Relaxed structures from a DFT study of interstitial Cu at the As core of the perfect 60° dislocation in AlAs (F-43m)

They can include metastable forms and reference structures, such as a clean host or a free molecule. Learned potentials proposed many of the starting structures, and made any amorphous part.

The defect in the dipole's cell (Al288As288Cu, charge -3), relaxed in r2SCAN:
577
Lattice="18.933 -19.7561 -0.9002 22.6942 19.7561 0.4501 0 0 16.0645" pbc="T T T"
As 24.835 -0.418 -0.252
As 23.039 -3.705 -0.011
Al 18.353 -2.881 -0.015
Al 25.348 -2.849 -0.02
Al 23.199 -6.169 0.12
As 16.114 -3.758 0.088
As 30.35 -3.418 0.122
As 20.669 -16.886 0.202
Al 23.054 -16.062 0.193
As 23.208 -13.584 0.223
Al 25.567 -12.783 0.233
As 25.623 -10.286 0.21
Al 20.942 -9.462 0.213
Al 27.963 -9.434 0.24
As 20.891 -6.999 0.153
As 27.973 -6.917 0.171
Al 16.278 -6.196 0.23
Al 30.308 -5.973 0.223
Al 16.111 -16.062 0.256
As 16.28 -13.601 0.327
Al 18.586 -12.759 0.26
As 18.635 -10.299 0.268
Al 14.062 -9.478 0.399
As 14.011 -7.046 0.422
Al 32.882 -2.729 0.406
As 11.776 -10.294 0.524
As 33.465 -0.31 0.532
Al 9.461 -6.287 0.643
Al 11.612 -2.889 0.577
As 40.465 -0.443 0.595
Al 35.885 0.433 0.578
As 7.148 -7.024 0.739
As 9.428 -3.882 0.755
As 11.372 -0.436 0.847
As 36.496 2.851 0.768
Al 5.101 -2.812 0.887
Al 32.178 3.93 0.939
Al 34.476 7.043 0.902
Al 1.204 0.431 1.043
Al 9.037 0.357 1.024
As 32.164 6.34 1.012
As 5.827 -0.502 1.058
As 8.971 2.83 1.109
Al 29.853 10.315 1.124
As 29.903 3.173 1.172
Al 11.406 3.597 1.212
As 11.355 6.102 1.203
Al 27.573 7.133 1.239
As 13.685 9.475 1.231
As 27.54 9.552 1.239
As 25.33 6.199 1.327
Al 13.693 6.962 1.29
As 20.681 9.443 1.33
Al 16.03 10.285 1.301
Al 22.988 10.283 1.309
As 23.031 12.739 1.33
As 16.089 12.767 1.293
Al 18.445 13.572 1.34
Al 25.333 13.604 1.298
As 16.285 2.831 1.424
Al 25.469 3.747 1.393
As 18.423 6.152 1.368
Al 20.731 6.981 1.367
As 18.643 16.033 1.389
As 25.494 16.044 1.37
Al 21.015 16.881 1.405
As 14.618 -0.548 1.494
As 23.225 2.863 1.483
Al 18.583 3.686 1.46
As 21.381 -0.439 1.735
As 28.262 -0.364 1.727
Al 16.799 0.386 1.68
Al 23.642 0.422 1.715
As 19.537 -3.72 2.017
As 26.629 -3.65 2.035
Al 21.816 -2.878 1.971
Al 30.239 0.938 1.974
As 24.407 -6.98 2.143
Al 14.974 -2.915 2.1
Al 28.974 -2.751 2.071
Al 19.544 -16.047 2.21
Al 22.053 -12.753 2.229
As 22.109 -10.282 2.221
Al 24.439 -9.459 2.208
As 17.431 -7.019 2.24
Al 19.712 -6.174 2.155
Al 26.734 -6.128 2.159
As 17.205 -16.904 2.251
As 19.721 -13.583 2.26
Al 15.179 -12.743 2.349
As 29.125 -10.316 2.266
Al 17.49 -9.467 2.282
As 31.48 -6.884 2.258
As 15.2 -10.301 2.39
Al 33.861 -6.125 2.389
As 34.024 -3.644 2.418
Al 12.871 -6.25 2.454
As 12.779 -3.833 2.477
Al 36.454 -2.86 2.496
Al 10.626 -9.508 2.55
As 10.6 -7.097 2.615
As 36.987 -0.431 2.577
Al 39.368 0.42 2.593
Al 32.646 0.681 2.671
Al 6.046 -6.206 2.775
Al 8.402 -3.064 2.819
Al 35.497 3.777 2.802
As 6.101 -3.781 2.865
Al 12.795 0.251 2.884
As 33.21 3.055 2.934
As 35.58 6.211 2.892
As 2.282 -0.419 3.042
Al 4.691 0.374 2.985
As 5.264 2.831 3.084
Al 7.697 3.596 3.113
As 7.797 6.103 3.14
Al 31.032 7.106 3.05
As 30.999 9.521 3.108
As 8.989 -0.71 3.204
As 12.643 2.744 3.208
Al 28.789 3.93 3.207
As 28.732 6.343 3.221
Al 10.165 6.913 3.212
Al 12.512 10.342 3.222
As 14.886 6.101 3.317
Al 24.181 7.009 3.338
As 17.192 9.431 3.315
As 24.126 9.462 3.314
Al 19.521 10.262 3.337
Al 26.408 10.331 3.262
As 19.585 12.729 3.345
As 26.433 12.764 3.295
Al 21.912 13.575 3.346
As 26.619 2.914 3.405
Al 14.995 3.597 3.385
As 21.896 6.159 3.384
Al 17.215 6.95 3.363
As 22.111 16.032 3.405
Al 24.446 16.916 3.385
As 19.785 2.854 3.495
Al 22.064 3.701 3.478
As 17.947 -0.448 3.745
Al 20.199 0.409 3.721
Al 27.077 0.498 3.701
As 24.845 -0.427 3.764
As 23.04 -3.707 4.008
Al 18.353 -2.886 4.011
Al 25.35 -2.861 4.008
Al 23.199 -6.17 4.138
As 16.116 -3.763 4.134
As 20.666 -16.878 4.209
Al 23.052 -16.061 4.185
As 23.207 -13.583 4.232
Al 25.568 -12.785 4.239
As 25.623 -10.288 4.223
Al 20.941 -9.459 4.227
As 20.89 -6.996 4.171
As 27.974 -6.919 4.189
Al 30.313 -5.985 4.242
As 30.361 -3.426 4.15
Al 16.118 -16.056 4.273
As 16.281 -13.597 4.344
Al 18.586 -12.754 4.274
As 18.634 -10.295 4.284
Al 27.964 -9.437 4.257
Al 16.278 -6.196 4.255
Al 14.064 -9.489 4.418
As 14.015 -7.062 4.44
Al 32.906 -2.759 4.427
As 11.162 -0.602 4.436
As 11.773 -10.297 4.537
Al 11.656 -2.985 4.497
As 33.587 -0.367 4.643
As 40.467 -0.438 4.585
Al 35.963 0.43 4.613
Al 9.461 -6.351 4.657
As 7.144 -7.057 4.757
As 9.46 -3.964 4.77
As 36.507 2.856 4.794
Al 5.156 -2.843 4.901
Al 34.476 7.041 4.925
Al 1.206 0.442 5.036
Al 32.18 3.923 4.992
As 32.165 6.333 5.038
As 5.709 -0.42 5.073
Al 29.847 10.285 5.142
Al 8.128 0.37 5.153
As 8.85 2.765 5.151
As 29.91 3.137 5.199
Al 11.366 3.424 5.231
As 11.335 5.989 5.226
As 13.673 9.443 5.244
As 27.543 9.507 5.25
As 25.334 6.185 5.341
Al 13.665 6.918 5.3
Al 27.591 7.079 5.255
As 20.678 9.44 5.347
Al 16.019 10.268 5.31
Al 22.985 10.288 5.326
As 23.039 12.747 5.346
As 16.085 12.753 5.299
Al 25.343 13.623 5.31
As 16.247 2.803 5.438
Al 25.487 3.734 5.421
As 18.41 6.133 5.384
Al 20.719 6.974 5.384
Al 18.441 13.567 5.351
As 18.643 16.032 5.398
As 25.52 16.072 5.384
Al 21.015 16.884 5.415
As 14.395 -0.594 5.469
As 23.237 2.857 5.498
Al 18.554 3.66 5.475
As 28.286 -0.368 5.75
Al 16.61 0.329 5.667
Al 23.658 0.419 5.743
As 21.398 -0.444 5.757
As 19.539 -3.722 6.042
Al 21.819 -2.884 5.995
Al 30.284 0.904 6.032
As 26.634 -3.654 6.058
Al 14.938 -2.89 6.126
Al 28.982 -2.758 6.103
Al 19.546 -16.036 6.222
Al 22.053 -12.748 6.239
As 22.108 -10.278 6.235
Al 24.439 -9.458 6.222
As 24.408 -6.98 6.159
Al 19.712 -6.176 6.176
Al 26.735 -6.131 6.179
As 17.213 -16.897 6.267
As 19.722 -13.575 6.274
As 29.125 -10.334 6.277
Al 17.49 -9.47 6.302
As 17.431 -7.023 6.262
As 31.48 -6.9 6.274
Al 15.18 -12.749 6.372
As 15.201 -10.309 6.411
Al 33.863 -6.151 6.402
As 34.038 -3.68 6.431
Al 12.862 -6.267 6.466
As 12.758 -3.855 6.481
Al 36.461 -2.867 6.51
Al 10.624 -9.534 6.573
As 10.599 -7.128 6.639
As 37.057 -0.448 6.589
Al 39.399 0.425 6.593
Al 32.687 0.663 6.724
Al 6.051 -6.208 6.783
Al 8.449 -3.096 6.821
Al 35.496 3.772 6.832
As 6.132 -3.774 6.888
As 35.581 6.206 6.914
As 2.272 -0.405 7.049
As 33.212 3.045 6.978
Al 4.655 0.439 7.076
As 5.237 2.871 7.112
Al 7.67 3.633 7.149
Al 31.028 7.088 7.08
As 30.995 9.503 7.127
As 9.024 -0.726 7.151
As 7.786 6.124 7.163
As 28.741 6.292 7.244
Al 10.166 6.89 7.217
Al 12.509 10.326 7.234
As 12.669 2.692 7.274
Al 28.822 3.867 7.3
As 14.884 6.113 7.333
As 17.191 9.434 7.329
As 24.125 9.458 7.326
Al 26.406 10.333 7.258
As 26.435 12.769 7.3
Al 13.165 0.205 7.393
As 26.629 2.889 7.428
Al 14.989 3.619 7.398
As 21.893 6.154 7.395
Al 17.215 6.954 7.376
Al 24.18 7.002 7.351
Al 19.52 10.265 7.352
As 19.584 12.733 7.358
Al 21.913 13.58 7.359
As 22.115 16.039 7.415
Al 24.452 16.92 7.4
As 19.778 2.849 7.505
Al 22.062 3.694 7.49
As 17.901 -0.455 7.708
Al 20.167 0.4 7.713
Al 27.096 0.47 7.743
As 24.853 -0.434 7.782
As 23.042 -3.713 8.028
Al 18.34 -2.883 8.028
Al 25.353 -2.865 8.033
As 16.103 -3.765 8.141
As 20.656 -16.872 8.224
Al 23.029 -16.032 8.217
As 25.621 -10.278 8.24
Al 20.941 -9.465 8.248
As 20.889 -7.002 8.19
As 27.977 -6.924 8.206
Al 23.199 -6.175 8.157
As 30.376 -3.435 8.166
Al 16.124 -16.057 8.297
As 23.2 -13.564 8.25
Al 18.589 -12.756 8.296
Al 25.561 -12.768 8.262
As 18.633 -10.297 8.306
Al 27.967 -9.443 8.27
Al 16.27 -6.201 8.274
Al 30.316 -5.987 8.256
As 16.284 -13.597 8.367
Al 14.061 -9.498 8.437
Al 32.928 -2.781 8.435
As 11.144 -0.616 8.418
As 14.01 -7.072 8.455
Al 11.627 -3.006 8.491
As 11.773 -10.314 8.559
As 33.709 -0.431 8.612
As 40.451 -0.438 8.598
Al 36.036 0.412 8.621
Al 9.459 -6.365 8.673
As 7.139 -7.055 8.769
As 9.446 -3.979 8.802
As 36.516 2.851 8.818
Al 5.151 -2.841 8.916
Al 34.467 7.024 8.949
Al 1.165 0.454 9.036
Al 32.141 3.889 9.039
As 5.716 -0.423 9.093
Al 8.171 0.336 9.137
As 32.158 6.308 9.063
As 8.849 2.757 9.157
Al 11.363 3.44 9.247
As 11.333 5.996 9.247
Al 27.576 7.105 9.243
As 27.533 9.528 9.248
Al 29.842 10.288 9.152
As 29.913 3.032 9.288
As 25.333 6.175 9.349
Al 13.664 6.923 9.319
As 13.671 9.446 9.264
Al 16.019 10.266 9.329
Al 22.988 10.289 9.339
As 16.083 12.749 9.321
Al 25.344 13.616 9.323
Al 25.495 3.718 9.441
As 18.415 6.144 9.398
Al 20.726 6.978 9.398
As 20.68 9.444 9.361
As 23.038 12.75 9.359
Al 18.438 13.564 9.367
As 18.64 16.028 9.415
As 25.519 16.069 9.395
Al 21.008 16.884 9.425
As 16.256 2.83 9.453
As 23.236 2.855 9.507
Al 18.568 3.673 9.489
As 14.427 -0.538 9.563
As 21.379 -0.446 9.749
Al 16.676 0.373 9.666
Al 23.644 0.414 9.749
As 28.293 -0.4 9.75
Al 21.812 -2.883 10.006
As 19.531 -3.723 10.054
As 26.629 -3.668 10.076
Al 14.927 -2.917 10.123
Al 28.971 -2.751 10.099
Al 24.437 -9.463 10.244
As 24.404 -6.989 10.177
Al 19.708 -6.177 10.192
Al 26.729 -6.136 10.194
As 17.22 -16.904 10.289
Al 19.55 -16.045 10.252
As 19.725 -13.583 10.296
Al 22.054 -12.755 10.271
As 22.108 -10.286 10.257
As 29.123 -10.329 10.295
Al 17.486 -9.469 10.321
As 17.425 -7.02 10.282
As 31.478 -6.892 10.296
Al 15.176 -12.743 10.392
As 15.195 -10.298 10.439
Al 33.863 -6.147 10.425
Al 12.864 -6.267 10.478
As 12.743 -3.851 10.484
As 34.038 -3.677 10.46
Al 36.462 -2.865 10.528
Al 30.226 0.859 10.498
Al 10.626 -9.529 10.587
As 37.074 -0.453 10.63
Al 39.415 0.417 10.633
Al 32.695 0.587 10.608
As 10.601 -7.125 10.656
Al 6.049 -6.21 10.799
Al 8.437 -3.088 10.845
As 6.123 -3.775 10.902
Al 35.476 3.762 10.853
As 35.583 6.2 10.933
As 2.197 -0.407 11.039
Al 4.543 0.461 11.031
As 33.206 3 10.997
As 5.225 2.874 11.119
Al 31.014 7.108 11.082
As 30.995 9.521 11.138
As 8.963 -0.7 11.202
Al 7.664 3.637 11.154
Al 28.796 3.966 11.24
As 7.781 6.128 11.174
As 28.708 6.377 11.241
Al 10.16 6.897 11.236
As 12.674 2.747 11.309
As 17.193 9.44 11.349
As 24.127 9.459 11.339
Al 12.507 10.334 11.253
Al 26.41 10.329 11.275
As 26.433 12.767 11.317
As 26.646 2.875 11.435
Al 15.013 3.642 11.426
As 14.89 6.128 11.352
As 21.9 6.157 11.408
Al 17.224 6.962 11.394
Al 24.188 7.004 11.358
Al 19.522 10.268 11.368
As 19.58 12.734 11.376
Al 21.908 13.578 11.374
As 22.098 16.037 11.429
Al 24.43 16.913 11.407
Al 13.224 0.316 11.483
As 19.787 2.855 11.518
Al 22.07 3.697 11.499
As 17.918 -0.444 11.717
Al 20.185 0.406 11.72
Al 27.112 0.429 11.723
As 24.835 -0.423 11.784
As 23.038 -3.712 12.037
Al 18.342 -2.878 12.038
Al 25.344 -2.851 12.036
As 20.89 -7.003 12.203
As 27.977 -6.915 12.22
Al 23.198 -6.173 12.17
As 16.094 -3.742 12.155
As 30.367 -3.406 12.18
As 20.666 -16.884 12.252
Al 16.123 -16.061 12.311
Al 23.047 -16.065 12.258
As 23.207 -13.587 12.276
Al 18.589 -12.76 12.313
Al 25.564 -12.781 12.288
As 18.636 -10.301 12.319
As 25.623 -10.286 12.26
Al 20.941 -9.465 12.264
Al 27.964 -9.43 12.284
Al 16.266 -6.185 12.289
Al 30.313 -5.963 12.274
As 11.19 -0.668 12.306
As 16.285 -13.601 12.38
Al 14.059 -9.46 12.463
As 13.996 -7.022 12.495
Al 11.62 -3.059 12.523
Al 32.928 -2.739 12.453
As 11.778 -10.284 12.58
As 33.674 -0.384 12.632
As 40.463 -0.441 12.646
Al 36.002 0.409 12.643
Al 9.45 -6.366 12.687
As 7.132 -7.059 12.787
As 9.423 -3.984 12.823
As 36.521 2.843 12.827
Al 5.115 -2.856 12.926
As 5.512 -0.414 13.034
Al 32.149 3.952 13.018
Al 34.477 7.054 12.958
Al 1.198 0.438 13.096
Al 7.865 0.378 13.078
As 32.167 6.362 13.064
Al 30.251 0.903 13.194
As 8.821 2.739 13.153
Al 29.841 10.287 13.168
As 29.858 3.298 13.279
Al 11.355 3.451 13.289
As 11.327 6.006 13.265
Al 13.666 6.928 13.341
Al 27.574 7.111 13.272
As 13.672 9.45 13.28
As 27.531 9.531 13.277
Al 16.021 10.273 13.349
As 16.082 12.756 13.344
Al 25.334 13.612 13.338
Al 25.49 3.724 13.418
As 18.425 6.153 13.414
As 25.332 6.18 13.365
Al 20.735 6.982 13.411
As 20.683 9.446 13.376
Al 22.99 10.287 13.353
As 23.032 12.746 13.373
Al 18.439 13.568 13.388
As 18.637 16.032 13.44
As 25.488 16.062 13.405
As 16.281 2.846 13.471
As 23.235 2.859 13.522
Al 18.588 3.685 13.505
Al 21.009 16.883 13.452
As 14.476 -0.499 13.578
Al 16.722 0.394 13.688
As 21.388 -0.442 13.766
As 28.251 -0.343 13.807
Al 23.649 0.417 13.752
Al 21.816 -2.881 14.015
As 19.536 -3.722 14.062
As 26.627 -3.651 14.08
Al 14.927 -2.89 14.145
Al 28.957 -2.703 14.108
As 24.407 -6.983 14.192
Al 19.712 -6.176 14.203
Al 26.731 -6.124 14.206
As 17.215 -16.907 14.306
Al 19.549 -16.049 14.27
As 19.725 -13.586 14.312
Al 22.055 -12.755 14.283
As 22.11 -10.285 14.271
As 29.122 -10.308 14.306
Al 17.49 -9.471 14.331
Al 24.439 -9.459 14.259
As 17.431 -7.023 14.286
As 31.479 -6.883 14.308
Al 15.174 -12.748 14.399
As 15.2 -10.303 14.443
Al 33.861 -6.13 14.445
Al 12.848 -6.193 14.527
As 34.023 -3.657 14.485
Al 32.453 0.676 14.533
Al 10.628 -9.502 14.609
As 12.718 -3.748 14.574
Al 36.45 -2.862 14.551
Cu 10.896 -0.406 14.573
As 10.599 -7.091 14.682
As 37.026 -0.443 14.668
Al 39.387 0.416 14.664
Al 6.022 -6.223 14.812
Al 8.347 -3.072 14.836
Al 35.468 3.762 14.842
As 6.058 -3.81 14.92
As 35.578 6.2 14.939
As 8.587 -0.713 15.01
As 33.192 3.012 14.968
As 2.267 -0.42 15.093
Al 31.02 7.117 15.097
Al 4.677 0.372 15.194
As 5.257 2.829 15.156
Al 7.687 3.602 15.172
As 7.791 6.108 15.199
Al 10.156 6.927 15.244
As 30.999 9.533 15.159
As 12.701 2.772 15.323
Al 28.753 3.98 15.282
As 28.71 6.388 15.288
Al 12.51 10.345 15.267
Al 26.4 10.324 15.299
As 26.413 12.752 15.336
Al 15.03 3.652 15.441
As 14.905 6.141 15.368
As 21.898 6.158 15.428
Al 17.234 6.972 15.409
Al 24.184 7.002 15.375
As 17.199 9.448 15.365
As 24.121 9.453 15.358
Al 19.528 10.271 15.384
As 19.586 12.736 15.393
Al 21.913 13.578 15.393
Al 24.441 16.914 15.441
Al 13.221 0.304 15.506
As 19.79 2.857 15.539
As 26.603 2.921 15.46
Al 22.07 3.7 15.515
As 22.106 16.034 15.45
As 17.945 -0.444 15.738
Al 20.202 0.409 15.737
Al 27.071 0.505 15.735
